First-principles data

We ran PBEsol on HSE06 geometries on a Sn-on-Hf substitution adjacent to Cu at an interstitial site in monoclinic HfO$_2$ in P2$_1$/c (charge 0, spin 1/2, about C1 symmetry) (remark: this charge is never the stable one) and found that its spin population summed over all Cu atoms is 0.10 electrons, its spin population summed over all Hf atoms is 0.08 electrons, its spin population summed over all O atoms is 0.52 electrons and its spin population summed over all Sn atoms is 0.30 electrons.

We ran PBEsol on HSE06 geometries on a Ge-on-Si substitution adjacent to Cu at an interstitial site in α-quartz SiO$_2$ (charge 0, spin 1/2, about C1 symmetry) (remark: this charge is never the stable one) and found that its spin population summed over all Cu atoms is 0.31 electrons, its spin population summed over all Ge atoms is 0.22 electrons, its spin population summed over all O atoms is 0.45 electrons and its spin population summed over all Si atoms is 0.02 electrons.